| crystal | system | theory | remark | result |
|---|---|---|---|---|
| SiO2(101) (α-cristobalite, 4.9 single silanols/nm²) | band of the O-H stretch of hydrogen-bonded OH bonded to Si (the lower in wavenumber of 2 such; one mode per cell) at the reacting site after the step O-H* + SiMe3(OMe) → O-SiMe2(OMe)* + CH4, slab model with a cell area of 1.6 nm² | DFT (PBEsol) | not checked against measurements; the product may have lower forms; rough, from few k-points | total in-plane IR intensity per cell (both components added) 1100 km/mol |
| Si(100)-(2×1), with one H on each dimer atom | band of the antisymmetric C-H stretch of CH3 bonded to N (the higher in wavenumber of 2 such; 3 modes per cell) at the reacting site after the step Si-H* + HfCp(NMe2)3 → Si-Hf(C5H5)(NMe2)2* + HNMe2, 1.2 nm² cell | r²SCAN+rVV10 | not checked against measurements; the product may have lower forms | IR intensity per cell from the dynamic dipole normal to the surface 4.8 km/mol |
| β-Si3N4(0001) covered with NH2 (6.0 nm⁻²) and NH (6.0 nm⁻²) | band of the N-H stretch of weakly hydrogen-bonded NH bonded to Hf and Si (one mode per cell) at the reacting site before the step N-Hf(NH2)(NMe2)2* + NH3 → N-Hf(NH2)2(NMe2)* + HNMe2 (earlier: Hf(NMe2)4 binds at N-H and loses NMe2 as HNMe2, then NH3 replaces the grafted group's NMe2 with NH2, releasing HNMe2), slab model with a cell area of 1.5 nm² | r²SCAN+rVV10 | not checked against measurements | IR intensity per cell from the dynamic dipole normal to the surface 2.6 km/mol |
| pristine Mo(110) | band of the W-C stretch of C bonded to three Mo, O and W (one mode per cell) at the reacting site after the step W(CO)6 → W(CO)5* + CO*, slab model with a cell area of 1.1 nm² | rev-vdW-DF2 | not checked against measurements; the product may have lower forms | IR intensity per cell from the dynamic dipole normal to the surface 0.0 km/mol |
| amorphous InGaZnO4 surface carrying 6.9 × 10¹⁴ OH/cm² | band of the bend of OH bonded to Ga (one mode per cell) at the reacting site before the step O-H* + SiH3(NiPr2) → O-SiH3* + HNiPr2, slab model with a cell area of 1.2 nm² | DFT (PBEsol) | not checked against measurements; one small patch, and a learned potential made the glass; rough, from few k-points | total in-plane IR intensity per cell (both components added) 94 km/mol |
| pristine Ru(0001) | band of the bend of CH bonded to two C and two Ru (the 3rd highest in wavenumber of 3 such; 2 modes per cell) at the reacting site after the step RuCp2 → C10H9Ru* + H* (RuCp2 dissociates at a C-H bond of a ring), slab model with a cell area of 1.0 nm² | r²SCAN+rVV10 | not checked against measurements; the product may have lower forms | IR intensity per cell from the dynamic dipole normal to the surface 9.5 km/mol |
| aminated monoclinic HfO2(001) bearing 3.8 μ-NH2 and 3.8 μ-OH per nm² | band of the scissor of NH2 bonded to two Hf (one mode per cell) at the reacting site after the step N-H* + MoO2Cl2 → N-MoO2Cl* + HCl, slab model with a cell area of 1.1 nm² | rev-vdW-DF2 | not checked against measurements; the product may have lower forms | IR intensity per cell from the dynamic dipole normal to the surface 11 km/mol |
| α-Al2O3(0001) (hydroxylated, bridging OH: 15.3 nm⁻²) | band of the bend of OH bonded to two Al (the 3rd highest in wavenumber of 3 such; one mode per cell) at the reacting site before the step O-H* + Si(nPr)Cl3 → O-Si(nPr)Cl2* + HCl, slab model with a cell area of 1.4 nm² | DFT (PBEsol) | not checked against measurements; less sure, as it couples to atoms that were held; rough, from few k-points | total in-plane IR intensity per cell (both components added) 580 km/mol |
| hydroxylated MgO(111) at a bridging-OH coverage of 13.1 per nm² | band of the bend of OH bonded to three Mg (mixed with the bend of OH bonded to Hf and three Mg; the 3rd highest in wavenumber of 4 such; 3 modes per cell) at the reacting site after the step O-H* + Hf(NMe2)4 → O-Hf(NMe2)3* + HNMe2, slab model with a cell area of 0.9 nm² | DFT (PBEsol) | not checked against measurements; the product may have lower forms | IR intensity per cell from the dynamic dipole normal to the surface 20 km/mol |
| AlN(10-10) surface with each top-layer Al capped by one NH2 and each top-layer N by one H | band of the less bonded N-H stretch of hydrogen-bonded NH2 bonded to Al (one mode per cell) at the reacting site after the step N-H* + HfCl4 → N-HfCl3* + HCl, slab model with a cell area of 0.9 nm² | DFT (PBEsol) | not checked against measurements; the product may have lower forms | IR intensity per cell from the dynamic dipole normal to the surface 0.3 km/mol |
| bare Ir(111) | band of the in-plane vibration of H bonded to three Ir (the lower in wavenumber of 2 such; one mode per cell) at the reacting site after the step SiHMe3 → SiMe3* + H*, 1.0 nm² cell | rev-vdW-DF2 | not checked against measurements; the product may have lower forms | IR intensity per cell from the dynamic dipole normal to the surface 0.0 km/mol |